DFT results

* Ba2YFeO5 (space group P21/c): hybrid DFT (HSE06) calculated band gap 4.39 eV
* CaSnSe2 (space group I41/amd): r2SCAN+rVV10 formation energy -1.37 eV/atom
* HfZr2O (space group Pnna): DFT (r2SCAN) volume 17.8 Å³/atom
* InSbS4 (space group I-4): r2SCAN+rVV10 calculated band gap 2.10 eV